{"formula": "Zr-for-W substitution in amorphous W2C", "case": "averaged over sites", "xc": "r2SCAN meta-GGA", "remark": "not checked against measurements; a learned potential made the glass", "substitution energy (against bulk Zr and bulk W) [eV]": -1.25}
{"formula": "aqueous cleavage of the Zn-O bond of Zn(OH)(H2O)2-OGa(OH)2(H2O) (a cluster model of an oxide of In, Ga, Zn or Sn, such as IGZO or ITO) by HF with H3O⁺", "case": "via initial addition of the incoming ligand to the metal, 1 M etchant as a preformed complex, 3 added explicit waters", "xc": "r2SCAN-D4/SMD//B3LYP-D4", "remark": "this method missed its lab check; the change with temperature is unreliable; the metal has fewer neighbors than in many solids, so may react far more easily than its film; the metal may hold too few waters; ωB97M-V's barriers on metals are below measured ones; forms with a further bridge, which can be much lower, were left out", "log10 of the Eyring rate per bond in s⁻¹ (80 °C, 1 mol/L of preassociated etchant)": 8.2}
{"formula": "β-Si3N4(0001) terminated with 6.0 OH and 6.0 NH per nm², at an adsorbed HF coverage of 5.3 per nm²", "case": "1.50 nm² slab cell", "xc": "HSE06//r2SCAN+rVV10", "remark": "a rebuilt layer, which a real surface needn't reach; the starting surface has a lower form", "highest occupied level of the slab's upper half (relative to vacuum) [eV]": -6.33, "lowest unoccupied level of the slab's upper half (relative to vacuum) [eV]": -1.01}
{"formula": "hydroxylated α-cristobalite SiO2(101) with 4.9 single silanols per nm²", "case": "reaction OH* + CF3COOH → O2CCF3* + H2O (surface group's replacement), in-plane supercell area 1.63 nm²", "xc": "rev-vdW-DF2//r2SCAN+rVV10", "remark": "not checked against measurements; a higher saddle may lie on the way; the saddle covers only a later part of the step; the saddle covers only part of the step", "reverse barrier (from the adsorbed products) [eV]": 0.65}
{"formula": "wurtzite AlN", "sg": "P63mc", "case": "B on Al's site next to Hf on Al's site, charge +1, atom: Hf with 5 N at 2.02 to 2.87 Å, part of the defect", "xc": "HSE06 ΔSCF on r2SCAN geometries", "remark": "such values missed their lab check, which had only other elements; the frozen core may make Hf's shifts 10 to 20% too large", "core-level Hf 4f binding-energy shift (relative to Hf on Al's site at charge +1) [eV]": -0.01}
{"formula": "•In≡As2O dangling bond with an added Cl, near the Al2O3/InAs(001) interface with In termination", "case": "0.5 Å from interface 2 on the InAs side, bottom cation-terminated InAs(001) surface in contact with Al2O3", "xc": "r2SCAN meta-GGA", "remark": "one site in one model; the site was built around H, so may be tight; a lower structure may be missing; includes a wider rearrangement of the stack; not checked against measurements", "binding energy (positive if bound) relative to a free Cl atom (charge 0 before and after) [eV]": 2.75}
{"formula": "alpha-germanium", "case": "substitutional platinum atom, at the measured lattice, charge +1, spin 1/2, about C3v symmetry, nucleus: Ge with 1 Pt at 2.41 Å and 3 Ge at 2.46 Å, 2.41 Å from the atom with the most spin", "xc": "HSE06 hybrid DFT", "remark": "sensitive to the k-mesh; rough, as it's sensitive to the k-mesh; the isotropic part lacks core polarization", "isotropic ⁷³Ge hyperfine coupling a [MHz]": -66.8, "axial ⁷³Ge hyperfine coupling b (A∥ = a + 2b) [MHz]": -10.1}
{"formula": "clean Ir(111)", "case": "ordered monolayer of the amine C4H11N (R-NH2 → RNH2*, R = butyl), 3.93 molecules per square nanometre, with 1 in the computational cell", "xc": "optB88-vdW on rev-vdW-DF2 geometries", "remark": "not checked against measurements; noisy by about 0.05 eV", "work function of the uncoated surface [eV]": 5.77}